Calculated properties

Task: estimate the r2SCAN+rVV10 result for the ligand transfer F* + CH3COCl → Cl* + CH3COF, which hands Cl to a top Zr atom (originally bonded to 6 F) on ZrF$_4$ (β polymorph), (100) surface (1.54 nm² slab cell).
Answer: equilibrium length of the newly formed Cl-Zr bond in the optimized product structure 2.32 Å